DFT results

Compound	Space group	System	Functional	Remark	Result
rutile IrO2	-	Se on the Ir site, Se doping level: 6.25%	DFT (r2SCAN)	-	density of states within about 0.4 eV of the Fermi energy 0.468 states/eV per atom
rhombohedral Y2Co3Ge	R-3m	Zr on the Y site, 1/8 substitution	MS0	-	density of states within about 0.4 eV of the Fermi energy 0.869 states/eV per atom
tetragonal Mg4Pd3In	P4/mmm	Tl on the In site, Tl doping level: 12.5%	DFT (PBEsol)	-	density of states within about 0.4 eV of the Fermi energy 0.343 states/eV per atom
CaBi2RuO6	R3	Cd substituting for Bi (site 1 of 2), 1 in 6	DFT (r2SCAN)	-	density of states within about 0.4 eV of the Fermi energy 0.271 states/eV per atom; near-EF spin polarization -99.27 %; cell spin magnetic moment 7 Bohr magnetons; highest spin magnetic moment among all atomic sites 1.522 Bohr magnetons
tetragonal AgCu2I4	P-42m	-	hybrid DFT (HSE06)	-	density of states within about 0.4 eV of the Fermi energy 0.632 states/eV per atom
tetragonal Nb2Ir9Rh	P4/mmm	Au on the Rh site, 1/4 substitution	DFT (r2SCAN)	-	density of states within about 0.4 eV of the Fermi energy 0.703 states/eV per atom
tetragonal Ca2Pt3AlGe4	P-4m2	-	r2SCAN+SOC	-	density of states within about 0.4 eV of the Fermi energy 0.381 states/eV per atom
triclinic Ni6AgCu	P-1	-	r2SCAN+rVV10	-	density of states within about 0.4 eV of the Fermi energy 0.999 states/eV per atom; near-EF spin polarization -68.50 %; highest spin magnetic moment among all atomic sites 0.746 Bohr magnetons
tetragonal La3Al2O7	I4/mmm	-	DFT (r2SCAN)	-	density of states within about 0.4 eV of the Fermi energy 0.182 states/eV per atom
monoclinic Sr2Ag2Zn	C2/m	-	BEEF-vdW	-	density of states within about 0.4 eV of the Fermi energy 0.557 states/eV per atom
tetragonal VNi14Ge	P4/mmm	neutral interstitial O, 32-atom simulation cell	OFR2	-	density of states within about 0.4 eV of the Fermi energy 1.244 states/eV per atom; near-EF spin polarization -38.81 %; cell spin magnetic moment 8.733 Bohr magnetons; highest spin magnetic moment among all atomic sites 0.575 Bohr magnetons
LaHg2Tl	Fm-3m	neutral Tl-on-La antisite, 32-atom cell	DFT (PBEsol)	-	density of states within about 0.4 eV of the Fermi energy 0.424 states/eV per atom
tetragonal ordered SrZn2In0.5Al1.5	P-4m2	neutral Al interstitial, 30-atom simulation cell	DFT (PBEsol)	-	density of states within about 0.4 eV of the Fermi energy 0.325 states/eV per atom
trigonal Mo3VS5Se3	P3m1	-	rVV10	-	density of states within about 0.4 eV of the Fermi energy 0.150 states/eV per atom; near-EF spin polarization -30.59 %; highest spin magnetic moment among all atomic sites 0.751 Bohr magnetons
rhombohedral La6Ir2PtNi	R3	Pd on the Pt site, 1/4 substitution	DFT (r2SCAN)	-	density of states within about 0.4 eV of the Fermi energy 0.737 states/eV per atom
Hf3Pb	P63/mmc	-	DFT (PBEsol)	-	density of states within about 0.4 eV of the Fermi energy 0.879 states/eV per atom
monoclinic ordered BaNiSi1.5Ge0.5	Pm	-	DFT (r2SCAN)	-	density of states within about 0.4 eV of the Fermi energy 0.545 states/eV per atom
4Hb-TaS2	P63/mmc	N on the S site (site 1 of 2), 1/24 substitution	OFR2	-	density of states within about 0.4 eV of the Fermi energy 0.529 states/eV per atom
PdF5	C2/c	neutral F vacancy (site 3 of 3), 36-atom cell	r2SCAN+rVV10	-	density of states within about 0.4 eV of the Fermi energy 0.776 states/eV per atom
monoclinic FeCo6Al5	C2/m	Ga on the Al site (site 3 of 3), 1/15 substitution	DFT (r2SCAN)	-	density of states within about 0.4 eV of the Fermi energy 0.416 states/eV per atom; near-EF spin polarization 26.99 %; cell spin magnetic moment 17.87 Bohr magnetons; highest spin magnetic moment among all atomic sites 3.028 Bohr magnetons
Cu3Au-type TiPt3	-	-	HSE12s	-	density of states within about 0.4 eV of the Fermi energy 0.338 states/eV per atom
tetragonal NbMo3Al4	I4mm	-	TM	-	density of states within about 0.4 eV of the Fermi energy 0.657 states/eV per atom; ΔH_mix relative to MoAl (P4/nmm) and NbAl (P4/nmm) 10.53 meV per atom
WZnAl2	I-4m2	-	HISS	-	density of states within about 0.4 eV of the Fermi energy 0.115 states/eV per atom
trigonal Ni7Ag2	P-31m	neutral Ni-site vacancy (next to 6 Ag and 6 Ni), 27-atom simulation cell	DFT-LDA	-	density of states within about 0.4 eV of the Fermi energy 1.497 states/eV per atom; near-EF spin polarization -60.05 %; highest spin magnetic moment among all atomic sites 0.623 Bohr magnetons
Nb6Zn7	R-3m	-	WC	-	density of states within about 0.4 eV of the Fermi energy 0.694 states/eV per atom
rhombohedral Ca4Zr3TaN8	R-3m	Hf on the Zr site, 1/6 substitution	r2SCAN+D3(BJ)	-	density of states within about 0.4 eV of the Fermi energy 0.127 states/eV per atom
cubic Cr3Ni	Pm-3n	Au on the Ni site, 1/8 substitution	MS0	-	density of states within about 0.4 eV of the Fermi energy 1.299 states/eV per atom
IrPd2Zn5	I4/mmm	-	OFR2	-	density of states within about 0.4 eV of the Fermi energy 0.298 states/eV per atom
Ca2Pt3CuAl4	P-4m2	neutral Ca vacancy, 30-atom cell	DFT (r2SCAN)	-	density of states within about 0.4 eV of the Fermi energy 0.437 states/eV per atom
hexagonal YPd6Ga4	P-6m2	Hg on the Ga site (9-fold site), 1/12 substitution	vdW-DF3-opt1	-	density of states within about 0.4 eV of the Fermi energy 0.408 states/eV per atom
rhombohedral HfCoNiSi3	R3m	neutral Si-site vacancy (next to 3 Co and 1 Ni), 24-atom simulation cell	hybrid DFT (HSE06)	-	density of states within about 0.4 eV of the Fermi energy 0.341 states/eV per atom
monoclinic Pd6Ni2AgSn3	C2/m	-	TM	doubtful: the average over energy may be far from the value at the Fermi level itself, and can even change the other way	density of states within about 0.4 eV of the Fermi energy 0.361 states/eV per atom